Calculated properties

| compound | space group | case | method | remark | result |
|---|---|---|---|---|---|
| reaction IrO(cod)* → IrO* + cod* on Ir(111) | - | cod: 1,5-cyclooctadiene | harmonic transition-state theory on RPBE//rev-vdW-DF2 | - | log10 of the rate constant of the forward reaction in s⁻¹ at 200 °C -1.3; log10 of the rate constant of the forward reaction in s⁻¹ at 300 °C 1.5; log10 of the rate constant of the forward reaction in s⁻¹ at 400 °C 3.5; log10 of the backward rate constant in site⁻¹ s⁻¹ at 300 °C and unit coverages 5.8 |
| Cl2 adsorbed on the clean m-HfO2(-111) surface | - | coverage 0.76 per nm², intact | ωB97M-V//r2SCAN+rVV10 | not checked against measurements; at best metastable, as a reacted form is lower in r2SCAN+rVV10 | adsorption energy, defined as E(adsorbate/surface) − E(surface) − E(free adsorbate) -0.51 eV |
| Si2N2O | Cmc21 | vacancy of O next to a vacancy of Si, charge -1, spin 1/2, about C1 symmetry, nucleus: Si with 3 N at 1.63 to 1.78 Å and 1 O at 1.67 Å, 4.45 Å from the atom with the most spin | HSE | - | spin density integrated over the atom's Voronoi cell 0.005 electrons; local s-channel spin population (PAW-sphere projection) 0.001 electrons; site-projected net spin of p character (PAW sphere) 0.002 electrons; d-orbital spin population in the atom's PAW sphere 0.002 electrons |
| gaseous RuMe | - | name: methylruthenium | B2GP-PLYP-D3(BJ)//ωB97X-D3(BJ) | not checked against measurements | vertical ionization potential 7.48 eV; electron affinity (vertical) 0.57 eV; EA (adiabatic) 0.59 eV; vertical detachment energy of the anion 0.57 eV |
| L12 VRh3 | - | (111) top surface, current along [10-1], single crystal with fully diffuse surfaces | r2SCAN + a Boltzmann size-effect model | not checked against measurements; its bulk resistivity comes from a calculation that missed its lab check | ρ(295 K) of a square wire, w = h = 5 nm 29.3 μΩ cm; ρ(295 K) of a square wire, w = h = 10 nm 19.7 μΩ cm; ρ(295 K) of a square wire, w = h = 20 nm 14.8 μΩ cm |
| amorphous GaZnO_x (Ga/Zn = 1/5) | - | H atom (of a hydroxyl; nearest O at 0.968 and 2.34 Å; its O has Zn at 1.98 Å (which has 4 O), Zn at 2.04 Å (4 O); H at 1.86 Å) at an O vacancy holding two H (charge +2; as one H on metal and a hydroxyl; the missing O was bonded to 2 Ga and 1 Zn; nearest metals Ga at 1.4 Å, Zn at 1.9 Å, Ga at 2.3 Å, Zn at 3.6 Å and Zn at 3.6 Å) | LAK on r2SCAN geometries | such values missed their lab check, which had only other elements; a learned potential made the glass; includes a lasting rearrangement of the glass | ²H NMR quadrupolar coupling parameter C_Q 0.291 MHz; EFG asymmetry parameter η 0.03 |
| amorphous multicomponent oxide with In, Ga and Zn cations in a mole ratio of 1:1:2 | - | H atom (of a hydroxyl; nearest O at 0.983 and 1.86 Å; its O has Ga at 1.88 Å (which has 4 O), Zn at 1.99 Å (3 O)) at an O vacancy holding two H (charge +2; as one H on metal and a hydroxyl; the missing O was bonded to 2 In and 2 Zn; nearest metals Zn at 1.8 Å, In at 2.1 Å, In at 2.4 Å, Zn at 3.0 Å and Ga at 3.4 Å) | r²SCAN | such values missed their lab check, which had only other elements; a learned potential made the glass | ²H NMR quadrupolar coupling parameter C_Q 0.242 MHz; EFG asymmetry parameter η 0.07 |
| pristine W(110) | - | reaction HfI4 → HfI3* + I* at a full inhibitor layer of acetic acid (bound by AcOH → C2H3O2* + ½ H2; 7.4 per nm²), less one molecule per cell,, 1.48 nm² cell, gas at 10 Pa | transition-state theory on optB88-vdW//r2SCAN+rVV10 | not checked against measurements; the inhibitors move aside, over an unknown barrier; the product can fall back, so it assumes a further step that takes 1 s; with estimated vibrations | log10 of the net rate per site in s⁻¹ at 150 °C, ignoring competing reactions -26.3; log10 of the net rate per site in s⁻¹ at 250 °C, ignoring competing reactions -24.0; log10 of the net rate per site in s⁻¹ at 350 °C, ignoring competing reactions -22.4 |
| interstitial chlorine impurity just beneath the (111) face of copper | - | 2.0 Cl atoms/nm², most stable site 2.15 to 4.3 Å deep | rev-vdW-DF2 | a whole plane shifted sideways, so it may depend on the slab's size; metastable, as a structure with a displaced host atom lies lower | maximum displacement of the host atoms 1.43 Å; host deformation energy 3.67 eV |
| the gas-phase dissociation HfO2⁺ → HfO⁺ + O | - | - | ωB97M-V//ωB97X-D3(BJ) | not checked against measurements | D(0 K) 4.26 eV |
| polar o-phase of HfO2 (space group Pca2_1) doped with Mo at 12.5% of cation sites and charge-balanced by vacancies on 6.25% of cation sites | - | stress-free, one quasi-random Hf26Mo4O64 cell | HSE | not checked against measurements | a lattice parameter 5.309 Å; unit-cell parameter b 5.014 Å; unit-cell edge c 5.077 Å |
| β-Si3N4(0001) with 6.0 NH2 and 6.0 NH per nm² | - | band of the Si-C stretch of CH2 bonded to C and Si (mixed with the skeletal bend at Si bonded to C, two Cl and N; 2 modes per cell) at the reacting site after the step N-H* + Si(nPr)Cl3 → N-Si(nPr)Cl2* + HCl, 1.5 nm² cell | r2SCAN+rVV10 | such values missed their lab check in r2SCAN+rVV10; the product may have lower forms | harmonic frequency ω of the band's lowest-frequency mode 736 cm^-1; harmonic wave number of the uppermost mode in the band 767 cm^-1 |
| gaseous ZnH(vinyl) | - | - | PBE0-D3(BJ) | - | dipole moment 0.44 D; E_HOMO -7.65 eV; calculated energy difference between the LUMO and the HOMO 6.77 eV; zero-point correction 125.5 kJ mol⁻¹; absolute entropy at 298 K (standard state) 286 J/(mol K); ω of the strongest IR band (harmonic) 1959 cm^-1 |
| N on O's site in amorphous In-Ga oxide (In:Ga = 3:1) | - | at an O site originally bonded to Ga at 1.93 Å, In at 2.14 Å, In at 2.16 Å, In at 2.27 Å | HSE06 (relaxed in HSE06) | a learned potential made the glass; not checked against measurements, and a related check on crystals missed; the RPA puts such levels lower in energy; one site in one model | (-1/+1) charge transition level below the CBM 0.64 eV |
| an isolated pair of neutral Be and I atoms | - | lowest electronic state found, spin-unrestricted | scalar-relativistic r2SCAN | - | Nα − Nβ at R = 0.45 Å 1; Nα − Nβ at R = 0.5 Å 1; Nα − Nβ at R = 0.6 Å 1; Nα − Nβ at R = 0.7 Å 1; Nα − Nβ at R = 0.8 Å 1; Nα − Nβ at R = 0.9 Å 1 |
| (101) face of alpha-cristobalite SiO2 carrying 4.9 hydroxyls per square nanometre as single silanols | - | Hf atom (in C7H12HfN; bonded to H, N and 5 C, and to O of the surface) of the adsorbed product of the step O-Hf(C5H5)(NMe2)2* + H2 → O-HfH(C5H5)(NMe2)* + HNMe2 (earlier: HfCp(NMe2)3 binds at O-H and loses NMe2 as HNMe2), coverage 0.61 per nm² | r2SCAN on r2SCAN+rVV10 geometries | the product may have lower forms | Bader charge on Hf in the ground state 2.27 e; final-state Bader charge of Hf, including the core-hole charge 2.22 e; Bader electrons gained by the adsorbate upon core-hole creation (overestimates the charge transfer) 0.22 |